Computed values

Boltzmann equation in PET-MAD, on a structure that the potential relaxed and DFT didn't gives Ba1 Cd2 Li3 Sb4 Y1 (P2₁/m) (temperature: 300) a directionally averaged lattice contribution to the thermal conductivity at 300 K (MLFF + BTE) of 1.16 W m-1 K-1, a largest eigenvalue of the κl tensor at 300 K (MLIP + BTE) of 1.33 W m-1 K-1, a lowest principal lattice thermal conductivity (LTC) at 300 K from a phonon BTE calculation with a machine learning potential (MLP) of 0.94 W m-1 K-1, a κL,max/κL,min at 300 K (MLIP, BTE) of 1.41, a κL,avg (300 K, isotopically pure, BTE, MLIP) of 1.17 W m-1 K-1 and a mean relative phonon linewidth at 300 K (BTE, machine-learning potential) of 4.72 %.
Boltzmann equation in PET-MAD, on a structure that the potential relaxed and DFT didn't gives Cs2TlScB2O6 (P21/c) (temperature: 300) a directionally averaged lattice contribution to the thermal conductivity at 300 K (MLFF + BTE) of 0.56 W m-1 K-1, a largest eigenvalue of the κl tensor at 300 K (MLIP + BTE) of 0.60 W m-1 K-1, a lowest principal lattice thermal conductivity (LTC) at 300 K from a phonon BTE calculation with a machine learning potential (MLP) of 0.49 W m-1 K-1, a κL,max/κL,min at 300 K (MLIP, BTE) of 1.23, a κL,avg (300 K, isotopically pure, BTE, MLIP) of 0.56 W m-1 K-1 and a mean relative phonon linewidth at 300 K (BTE, machine-learning potential) of 6.45 %.
Boltzmann equation in PET-MAD, on a structure that the potential relaxed and DFT didn't gives Be2 La1 O6 Sb1 (R3̄) (temperature: 300, grain: 20) a directionally averaged lattice contribution to the thermal conductivity at 300 K (MLFF + BTE) of 7.59 W m-1 K-1, a largest eigenvalue of the κl tensor at 300 K (MLIP + BTE) of 8.07 W m-1 K-1, a lowest principal lattice thermal conductivity (LTC) at 300 K from a phonon BTE calculation with a machine learning potential (MLP) of 6.63 W m-1 K-1, a κL,max/κL,min at 300 K (MLIP, BTE) of 1.22, a κL,avg (300 K, isotopically pure, BTE, MLIP) of 7.60 W m-1 K-1 and a mean relative phonon linewidth at 300 K (BTE, machine-learning potential) of 1.44 %.
Boltzmann equation in PET-OMat, on a structure that the potential relaxed and DFT didn't predicts that Dy6WO12 (P21/c) (temperature: 300) has a directionally averaged lattice contribution to the thermal conductivity at 300 K (MLFF + BTE) of 1.21 W m-1 K-1, a largest eigenvalue of the κl tensor at 300 K (MLIP + BTE) of 1.35 W m-1 K-1, a lowest principal lattice thermal conductivity (LTC) at 300 K from a phonon BTE calculation with a machine learning potential (MLP) of 1.10 W m-1 K-1, a κL,max/κL,min at 300 K (MLIP, BTE) of 1.22, a κL,avg (300 K, isotopically pure, BTE, MLIP) of 1.21 W m-1 K-1 and a mean relative phonon linewidth at 300 K (BTE, machine-learning potential) of 3.68 %.
Boltzmann equation in PET-MAD, on a structure that the potential relaxed and DFT didn't gives MgZnTe3 (Pnma) (temperature: 300) a directionally averaged lattice contribution to the thermal conductivity at 300 K (MLFF + BTE) of 1.77 W m-1 K-1, a largest eigenvalue of the κl tensor at 300 K (MLIP + BTE) of 2.03 W m-1 K-1, a lowest principal lattice thermal conductivity (LTC) at 300 K from a phonon BTE calculation with a machine learning potential (MLP) of 1.53 W m-1 K-1, a κL,max/κL,min at 300 K (MLIP, BTE) of 1.33, a κL,avg (300 K, isotopically pure, BTE, MLIP) of 1.80 W m-1 K-1 and a mean relative phonon linewidth at 300 K (BTE, machine-learning potential) of 2.92 %.
Boltzmann equation in PET-MAD, on a structure that the potential relaxed and DFT didn't gives Ba1 Nb1 O6 Rb1 Sn1 (F4̄3m) (temperature: 300) a directionally averaged lattice contribution to the thermal conductivity at 300 K (MLFF + BTE) of 9.73 W m-1 K-1, a largest eigenvalue of the κl tensor at 300 K (MLIP + BTE) of 9.73 W m-1 K-1, a lowest principal lattice thermal conductivity (LTC) at 300 K from a phonon BTE calculation with a machine learning potential (MLP) of 9.73 W m-1 K-1, a κL,max/κL,min at 300 K (MLIP, BTE) of 1.00, a κL,avg (300 K, isotopically pure, BTE, MLIP) of 9.85 W m-1 K-1 and a mean relative phonon linewidth at 300 K (BTE, machine-learning potential) of 1.60 %.
Boltzmann equation in PET-OMat, on a structure that the potential relaxed and DFT didn't predicts that Ga2 O9 Tb4 (P2₁/c) (temperature: 300) has a directionally averaged lattice contribution to the thermal conductivity at 300 K (MLFF + BTE) of 1.43 W m-1 K-1, a largest eigenvalue of the κl tensor at 300 K (MLIP + BTE) of 1.77 W m-1 K-1, a lowest principal lattice thermal conductivity (LTC) at 300 K from a phonon BTE calculation with a machine learning potential (MLP) of 1.24 W m-1 K-1, a κL,max/κL,min at 300 K (MLIP, BTE) of 1.43, a κL,avg (300 K, isotopically pure, BTE, MLIP) of 1.43 W m-1 K-1 and a mean relative phonon linewidth at 300 K (BTE, machine-learning potential) of 4.00 %.
Boltzmann equation in PET-OMat, on a structure that the potential relaxed and DFT didn't gives Ba3 Ni2 O6 (R3̄c) (temperature: 300) (remark: without scattering by spins) a directionally averaged lattice contribution to the thermal conductivity at 300 K (MLFF + BTE) of 2.25 W m-1 K-1, a largest eigenvalue of the κl tensor at 300 K (MLIP + BTE) of 2.26 W m-1 K-1, a lowest principal lattice thermal conductivity (LTC) at 300 K from a phonon BTE calculation with a machine learning potential (MLP) of 2.22 W m-1 K-1, a κL,max/κL,min at 300 K (MLIP, BTE) of 1.02, a κL,avg (300 K, isotopically pure, BTE, MLIP) of 2.25 W m-1 K-1 and an aa component of the lattice thermal conductivity tensor at 300 K (phonon Boltzmann equation, ML interatomic potential) of 2.26 W m-1 K-1.